First-principles data

Au incorporated on the Ru sublattice in modified-fluorite ruthenia (sublattice concentration 1/16) was studied in HSEsol, where its density of states within about 0.4 eV of the Fermi level equals 0.239 states/eV per atom. Os substituting for Fe (site 2 of 4) in Fe13Ge3 (space group Pm-3m) (1 in 26) was studied in AM05, where its density of states within about 0.4 eV of the Fermi level equals 0.970 states/eV per atom, its spin polarisation near the Fermi level equals -19.60 %, its net spin moment of the cell equals 53.12 μB and its largest spin moment on one atom equals 2.532 μB. Within PBEsol, the neutral Ge vacancy (next to 3 Co and 7 Ni) in CoNiGe (space group Pmc2₁) (24-atom supercell) is found to have a density of states within about 0.4 eV of the Fermi level of 0.991 states/eV per atom, a spin polarisation near the Fermi level of -17.63 %, a net spin moment of the cell of 3.494 μB and a largest spin moment on one atom of 1.118 μB. The neutral Hf vacancy in HfZrCS (space group P6₃mc) (32-atom supercell) was studied in MS-PBEl, where its density of states within about 0.4 eV of the Fermi level equals 0.243 states/eV per atom.